Calculated properties

Formula, Symmetry, System, Theory, Remark, Result
TaSi2, P6_222, "vacancy-mediated Si self-diffusion jump, 2.55 Å hop along (0.32, 0.16, 0.33) in fractional coordinates", LAK + a wind-force scattering model, the same calculation in r2SCAN missed its lab check; its sign is often wrong in transition metals, "electron-wind coefficient K, the wind's effective charge times the resistivity (negative if pushed along the electron flow) (current along the jump) -83 μΩ cm"
Al8Mo3, C2/m, "vacancy-mediated Mo self-diffusion jump, jump between crystallographically equivalent 4i Mo sites 3.33 Å apart, Δr = (-0.19, 0, -0.32) in direct coordinates, unit cell with beta = 101 deg", RPBE + a wind-force scattering model, "the same calculation in r2SCAN missed its lab check; the scattering model may not suit this case; may be far off, as the crystal has few carriers; the calculated sign isn't robust; its sign is often wrong in transition metals", "electron-wind coefficient K, the wind's effective charge times the resistivity (negative if pushed along the electron flow) (current along the jump) 2880 μΩ cm"
Cu, Fm-3m, "vacancy-mediated jump of one W solute atom into an adjacent vacant Cu site, 2.53 Å hop along (0, 0.5, 0.5) in fractional coordinates", r2SCAN + a wind-force scattering model, this method missed its lab check, "electron-wind coefficient K, the wind's effective charge times the resistivity (negative if pushed along the electron flow) (current along the jump) -947 μΩ cm"
HfSi2, Cmcm, "vacancy-mediated Si self-diffusion jump, 2.39 Å hop between symmetry-equivalent Si sites (Wyckoff 4c, shortest bond Si–Si 2.39 Å), jump vector (0, -0.11, -0.5) in fractional coordinates", RPBE + a wind-force scattering model, the same calculation in r2SCAN missed its lab check; the calculated sign isn't robust; its sign is often wrong in transition metals, "electron-wind coefficient K, the wind's effective charge times the resistivity (negative if pushed along the electron flow) (current along the jump) -24 μΩ cm"
Al5W, P6322, "jump of one host Al atom into a neighboring Al vacancy, 2.79 Å jump with fractional vector 0.33, 0.66, 0, from the 6g Al site to an equivalent one", PBEsol + a wind-force scattering model, the same calculation in r2SCAN missed its lab check; the scattering model may not suit this case; its sign is often wrong in transition metals, "electron-wind coefficient K, the wind's effective charge times the resistivity (negative if pushed along the electron flow) (current along the jump) -29 μΩ cm"
Ir, Fm-3m, "vacancy-mediated jump of one Pt solute atom into an adjacent vacant Ir site, 2.72 Å hop along (0, 0.5, 0.5) in fractional coordinates", r2SCAN + a wind-force scattering model, this method missed its lab check; the calculated sign isn't robust; its sign is often wrong in transition metals, "electron-wind coefficient K, the wind's effective charge times the resistivity (negative if pushed along the electron flow) (current along the jump) -2 μΩ cm"
HfAl, Cmcm, "jump of one host Al atom into a neighboring Al vacancy, 4.18 Å jump with fractional vector 1, 0.14, 0.5", r2SCAN + a wind-force scattering model, this method missed its lab check; another atom leaves its site on the way; its sign is often wrong in transition metals, "electron-wind coefficient K, the wind's effective charge times the resistivity (negative if pushed along the electron flow) (current along the jump) -44 μΩ cm; electron-wind coefficient K, the wind's effective charge times the resistivity (negative if pushed along the electron flow) (current along a) 15 μΩ cm; electron-wind coefficient K, the wind's effective charge times the resistivity (negative if pushed along the electron flow) (current along c) -138 μΩ cm"
Al, Fm-3m, "vacancy-mediated jump of one Mo solute atom into an adjacent vacant Al site, 2.83 Å hop along (0, 0.5, 0.5) in fractional coordinates", PBEsol + a wind-force scattering model, the same calculation in r2SCAN missed its lab check, "electron-wind coefficient K, the wind's effective charge times the resistivity (negative if pushed along the electron flow) (current along the jump) -1533 μΩ cm"
Nb, Im-3m, "jump of one solute Mn atom into a neighboring Nb vacancy, 2.86 Å jump with fractional vector 0.5, 0.5, 0.5", r2SCAN + a wind-force scattering model, this method missed its lab check; its sign is often wrong in transition metals, "electron-wind coefficient K, the wind's effective charge times the resistivity (negative if pushed along the electron flow) (current along the jump) 44 μΩ cm"
Al3Ni, Pnma, "vacancy-mediated Ni self-diffusion jump, 4.07 Å hop along (0.26, 0.5, 0.11) in fractional coordinates", RPBE + a wind-force scattering model, the same calculation in r2SCAN missed its lab check; its sign is often wrong in transition metals; the jump passes through an intermediate minimum, "electron-wind coefficient K, the wind's effective charge times the resistivity (negative if pushed along the electron flow) (current along the jump) -288 μΩ cm"
ZrSi2, Cmcm, "vacancy-mediated Si self-diffusion jump, migration path of length 3.48 Å and fractional vector [-0.5, 0.2, 0], initial site Si 4c with closest neighbor Si at 2.39 Å, final site Si 4c with closest neighbor Si at 2.60 Å", r2SCAN + a wind-force scattering model, this method missed its lab check; the scattering model may not suit this case; the calculated sign isn't robust; its sign is often wrong in transition metals, "electron-wind coefficient K, the wind's effective charge times the resistivity (negative if pushed along the electron flow) (current along the jump) -12 μΩ cm; electron-wind coefficient K, the wind's effective charge times the resistivity (negative if pushed along the electron flow) (current along a) -140 μΩ cm; electron-wind coefficient K, the wind's effective charge times the resistivity (negative if pushed along the electron flow) (current along b) 38 μΩ cm"
Rh, Fm-3m, "vacancy-mediated Rh self-diffusion jump, 2.69 Å hop along (0, 0.5, 0.5) in fractional coordinates", RPBE + a wind-force scattering model, the same calculation in r2SCAN missed its lab check; the calculated sign isn't robust; its sign is often wrong in transition metals, "electron-wind coefficient K, the wind's effective charge times the resistivity (negative if pushed along the electron flow) (current along the jump) -11 μΩ cm"
RuSi, Pm-3m, "vacancy-mediated Si self-diffusion jump, 2.91 Å hop along (1, 0, 0) in fractional coordinates", RPBE + a wind-force scattering model, the same calculation in r2SCAN missed its lab check; the calculated sign isn't robust; its sign is often wrong in transition metals, "electron-wind coefficient K, the wind's effective charge times the resistivity (negative if pushed along the electron flow) (current along the jump) 3 μΩ cm"
Ru, P6_3/mmc, "vacancy-mediated jump of one Cr solute atom into an adjacent vacant Ru site, 2.7 Å hop along (1, 1, 0) in fractional coordinates", r2SCAN + a wind-force scattering model, this method missed its lab check; the functionals differ widely; its sign is often wrong in transition metals, "electron-wind coefficient K, the wind's effective charge times the resistivity (negative if pushed along the electron flow) (current along the jump) 36 μΩ cm"
ZrAl, Cmcm, "jump of one host Al atom into a neighboring Al vacancy, 4.27 Å jump with fractional vector 0, 0, 1", RPBE + a wind-force scattering model, the same calculation in r2SCAN missed its lab check; not relaxed in its magnetic state; another atom leaves its site on the way; the calculated sign isn't robust; its sign is often wrong in transition metals, "electron-wind coefficient K, the wind's effective charge times the resistivity (negative if pushed along the electron flow) (current along the jump) -26 μΩ cm"
Ag, Fm-3m, "jump of one solute Zn atom into a neighboring Ag vacancy, 2.9 Å jump with fractional vector 0, 0.5, 0.5", LAK + a wind-force scattering model, the same calculation in r2SCAN missed its lab check, "electron-wind coefficient K, the wind's effective charge times the resistivity (negative if pushed along the electron flow) (current along the jump) -235 μΩ cm"